Computed values

formula & space group & case & lab value & theory & result \\
\hline
BaSrZrSnO6 & F-43m & - & - & r2SCAN+rVV10 & ρ$_{calc}$ 6.29 g/cm³; energy above the lowest-energy combination of other phases 21 meV/atom; cohesion energy 6.18 eV/atom \\
orthorhombic Ti$_{3}$IrO & Cmcm & - & - & r²SCAN & ρ$_{calc}$ 8.71 g/cm³; energy above the lowest-energy combination of other phases 0 meV/atom; cohesion energy 6.39 eV/atom; Fermi-level density of states 0.66 per eV per atom \\
monoclinic Nb$_{18}$Ga$_{11}$Bi & C2 & - & - & r²SCAN & ρ$_{calc}$ 8.56 g/cm³; energy above the lowest-energy combination of other phases 46 meV/atom; cohesion energy 5.35 eV/atom; Fermi-level density of states 0.31 per eV per atom \\
triclinic Sn$_{24}$Ge$_{7}$O$_{37}$(CO$_{3}$) & P1 & treated as non-magnetic & - & r2SCANh & ρ$_{calc}$ 5.54 g/cm³ \\
cubic PbTiO$_{3}$ & - & - & PbTiO3 (macedonite, tetragonal perovskite, P4mm): density = 7.82 g/cm³ & r²SCAN & ρ$_{calc}$ 8.26 g/cm³; cohesion energy 5.72 eV/atom \\
cubic In$_{3}$AlP$_{4}$ & P$\bar{4}$3m & - & - & r2SCAN+rVV10 & ρ$_{calc}$ 4.27 g/cm³; energy above the lowest-energy combination of other phases 9 meV/atom; cohesion energy 3.67 eV/atom \\
tetragonal TiCoNi$_{2}$ & P4/mmm & - & - & r²SCAN & ρ$_{calc}$ 8.18 g/cm³; energy above the lowest-energy combination of other phases 34 meV/atom; cohesion energy 5.02 eV/atom; Fermi-level density of states 0.43 per eV per atom \\
trigonal Ca$_{24}$Co$_{5}$GaO$_{36}$ & P$\bar{3}$ & - & - & r2SCAN+U & ρ$_{calc}$ 3.95 g/cm³; energy above the lowest-energy combination of other phases 38 meV/atom; Fermi-level density of states 0.24 per eV per atom \\
MgNi2O3(O2) & Cmcm & - & - & r²SCAN & ρ$_{calc}$ 3.61 g/cm³; energy above the lowest-energy combination of other phases 232 meV/atom; cohesion energy 4.36 eV/atom; Fermi-level density of states 0.39 per eV per atom \\
monoclinic Ba$_{2}$Ag$_{3}$In & Cm & - & - & PBEsol & ρ$_{calc}$ 7.15 g/cm³; energy above the lowest-energy combination of other phases 29 meV/atom; Fermi-level density of states 0.55 per eV per atom \\
tetragonal MgNiO$_{2}$ & I4$_{1}$/amd & - & - & r2SCAN+U & ρ$_{calc}$ 5.19 g/cm³; energy above the lowest-energy combination of other phases -1 meV/atom \\
tetragonal Cs$_{3}$Ca$_{2}$I$_{2}$Cl$_{5}$ & I4/mmm & - & - & r²SCAN & ρ$_{calc}$ 3.40 g/cm³; energy above the lowest-energy combination of other phases 0 meV/atom; cohesion energy 3.66 eV/atom \\